r²SCAN gives a Ga substitutional on Si (Ga_Si) in alpha-quartz silica (P3221) (in the q = -1 charge state) (remark: such values missed their lab check) an initial-state O 1s binding-energy shift from the perfect crystal (mean over 4 atoms 1.8 Å from the defect's centre) of -1.93 eV, an initial-state O 1s binding-energy shift from the perfect crystal (mean over 4 atoms 3.5 Å from the defect's centre) of -0.88 eV, an initial-state O 1s binding-energy shift from the perfect crystal (mean over 2 atoms 3.6 Å from the defect's centre) of -0.72 eV and an initial-state O 1s binding-energy shift from the perfect crystal (one atom 4.0 Å from the defect's centre) of -0.89 eV.

r²SCAN gives Ga on Zr's site in monoclinic ZrO2 (P21/c) (charge -1) (remark: such values missed their lab check) an initial-state O 1s binding-energy shift from the perfect crystal (one atom 1.9 Å from the defect's centre) of -0.26 eV, an initial-state O 1s binding-energy shift from the perfect crystal (one atom 2.0 Å from the defect's centre, the lower in value of 2 sorts there) of -0.34 eV, an initial-state O 1s binding-energy shift from the perfect crystal (one atom 2.0 Å from the defect's centre, the higher in value of 2 sorts there) of -0.26 eV, an initial-state O 1s binding-energy shift from the perfect crystal (one atom 2.1 Å from the defect's centre, the lower in value of 2 sorts there) of -0.37 eV, an initial-state O 1s binding-energy shift from the perfect crystal (one atom 2.1 Å from the defect's centre, the higher in value of 2 sorts there) of -0.26 eV and an initial-state O 1s binding-energy shift from the perfect crystal (one atom 2.2 Å from the defect's centre) of -0.32 eV.

r²SCAN predicts that an O vacancy (V_O) in monoclinic hafnia (P21/c) (+2 charge state, on the oxygen site with 3 hafnium neighbors between 2.04 and 2.14 Å) (remark: such values missed their lab check) has an initial-state O 1s binding-energy shift from the perfect crystal (one atom 2.1 Å from the defect's centre) of 0.94 eV, an initial-state O 1s binding-energy shift from the perfect crystal (one atom 2.4 Å from the defect's centre) of 0.74 eV, an initial-state O 1s binding-energy shift from the perfect crystal (one atom 2.5 Å from the defect's centre) of 0.64 eV, an initial-state O 1s binding-energy shift from the perfect crystal (one atom 2.7 Å from the defect's centre, the lower in value of 2 sorts there) of 0.43 eV, an initial-state O 1s binding-energy shift from the perfect crystal (mean over 2 atoms 2.7 Å from the defect's centre, the higher in value of 2 sorts there) of 0.55 eV and an initial-state O 1s binding-energy shift from the perfect crystal (one atom 2.9 Å from the defect's centre, the lower in value of 2 sorts there) of 0.39 eV.

r²SCAN gives a F substitutional on O neighboring a Zn substitutional on Al (F_O–Zn_Al) in α-aluminum oxide (in the q = 0 charge state) (remark: such values missed their lab check) an initial-state O 1s binding-energy shift from the perfect crystal (one atom 3.2 Å from the defect's centre, the lower in value of 2 sorts there) of 0.04 eV, an initial-state O 1s binding-energy shift from the perfect crystal (one atom 3.2 Å from the defect's centre, the higher in value of 2 sorts there) of 0.15 eV, an initial-state O 1s binding-energy shift from the perfect crystal (mean over 2 atoms 3.6 Å from the defect's centre) of 0.10 eV, an initial-state O 1s binding-energy shift from the perfect crystal (one atom 3.8 Å from the defect's centre) of 0.12 eV, an initial-state O 1s binding-energy shift from the perfect crystal (one atom 4.6 Å from the defect's centre) of 0.18 eV and an initial-state O 1s binding-energy shift from the perfect crystal (one atom 5.1 Å from the defect's centre) of -0.25 eV.

r²SCAN gives a Sr substitutional on Hf (Sr_Hf) in ordered Hf0.5Zr0.5O2 (Pc) (polar orthorhombic phase, alternating Hf/Zr (001) layers, charge state -2) (remark: such values missed their lab check) an initial-state O 1s binding-energy shift from the perfect crystal (one atom 2.5 Å from the defect's centre, the highest in value of 3 sorts there) of -0.54 eV, an initial-state O 1s binding-energy shift from the perfect crystal (one atom 3.1 Å from the defect's centre) of -0.20 eV and an initial-state O 1s binding-energy shift from the perfect crystal (one atom 3.5 Å from the defect's centre) of -0.31 eV.

r²SCAN predicts that an Al substitutional on Ga neighboring a Sn substitutional on Ga (Al_Ga–Sn_Ga) in IGZO (P2/m) (Ga/Zn row ordering, q = +1) (remark: such values missed their lab check) has an initial-state O 1s binding-energy shift from the perfect crystal (one atom 0.9 Å from the defect's centre) of 0.61 eV, an initial-state O 1s binding-energy shift from the perfect crystal (one atom 2.4 Å from the defect's centre) of 0.04 eV, an initial-state O 1s binding-energy shift from the perfect crystal (one atom 2.5 Å from the defect's centre) of 0.06 eV, an initial-state O 1s binding-energy shift from the perfect crystal (one atom 2.6 Å from the defect's centre, the lower in value of 2 sorts there) of 0.35 eV, an initial-state O 1s binding-energy shift from the perfect crystal (mean over 2 atoms 2.6 Å from the defect's centre, the higher in value of 2 sorts there) of 0.76 eV and an initial-state O 1s binding-energy shift from the perfect crystal (one atom 2.7 Å from the defect's centre) of 1.03 eV.

r²SCAN predicts that a Be substitutional on Ga (Be_Ga) in β-gallium(III) oxide (-1 charge state, on the gallium site with 4 oxygen neighbors between 1.84 and 1.87 Å) (remark: such values missed their lab check) has an initial-state O 1s binding-energy shift from the perfect crystal (mean over 2 atoms 1.6 Å from the defect's centre) of -0.97 eV, an initial-state O 1s binding-energy shift from the perfect crystal (one atom 1.7 Å from the defect's centre) of -1.05 eV, an initial-state O 1s binding-energy shift from the perfect crystal (one atom 1.8 Å from the defect's centre) of -1.01 eV, an initial-state O 1s binding-energy shift from the perfect crystal (one atom 3.3 Å from the defect's centre) of -0.37 eV, an initial-state O 1s binding-energy shift from the perfect crystal (mean over 2 atoms 3.4 Å from the defect's centre, the lower in value of 2 sorts there) of -0.35 eV and an initial-state O 1s binding-energy shift from the perfect crystal (one atom 3.4 Å from the defect's centre, the higher in value of 2 sorts there) of -0.30 eV.

r²SCAN predicts that an Au substitutional on In (Au_In) in cubic indium(III) oxide (0 charge state, on the indium site with 6 oxygen neighbors between 2.13 and 2.23 Å) (remark: such values missed their lab check) has an initial-state O 1s binding-energy shift from the perfect crystal (mean over 2 atoms 2.0 Å from the defect's centre) of 0.85 eV, an initial-state O 1s binding-energy shift from the perfect crystal (mean over 2 atoms 2.1 Å from the defect's centre) of 0.73 eV and an initial-state O 1s binding-energy shift from the perfect crystal (mean over 2 atoms 2.6 Å from the defect's centre) of -0.76 eV.

r²SCAN gives a Hf substitutional on Sn (Hf_Sn) in cassiterite (tin dioxide) (in the q = 0 charge state) (remark: such values missed their lab check) an initial-state O 1s binding-energy shift from the perfect crystal (mean over 6 atoms 2.1 Å from the defect's centre) of -0.19 eV, an initial-state O 1s binding-energy shift from the perfect crystal (mean over 4 atoms 3.6 Å from the defect's centre) of -0.01 eV and an initial-state O 1s binding-energy shift from the perfect crystal (mean over 2 atoms 4.7 Å from the defect's centre) of -0.02 eV.

r²SCAN predicts that N on O's site next to interstitial H in wurtzite ZnO (P63mc) (charge 0) (remark: such values missed their lab check) has an initial-state O 1s binding-energy shift from the perfect crystal (mean over 2 atoms 2.7 Å from the defect's centre) of -0.05 eV, an initial-state O 1s binding-energy shift from the perfect crystal (mean over 2 atoms 2.9 Å from the defect's centre) of -0.07 eV, an initial-state O 1s binding-energy shift from the perfect crystal (mean over 2 atoms 3.3 Å from the defect's centre) of -0.01 eV, an initial-state O 1s binding-energy shift from the perfect crystal (one atom 3.7 Å from the defect's centre) of 0.03 eV and an initial-state O 1s binding-energy shift from the perfect crystal (one atom 3.8 Å from the defect's centre) of 0.05 eV.